Task: estimate the r2SCAN+rVV10 result for the etch step (*Si)3Si(CH3) + H2O(g) + H2O(g) → (*Si)2Si(CH3)(OH) + *SiH + H2O(g) (H2O breaking the Si-Si back bond, with a second H2O as the proton's relay) on Si(111), with one CH3 on each top Si atom (1.15 nm² cell) (remark: the saddle covers only a later part of the step).
Answer: Si-O distance at the transition state (a bond that the reaction forms) 2.17 Å, O-H distance at the transition state (a bond that the reaction forms) 1.29 Å, Si-H distance at the transition state (a bond that the reaction forms) 1.57 Å, O-H distance at the transition state (a bond that the reaction breaks, shorter of two) 1.10 Å, O-H distance at the transition state (a bond that the reaction breaks, longer of two) 2.28 Å and scissile Si–Si bond length in the transition-state geometry 3.08 angstrom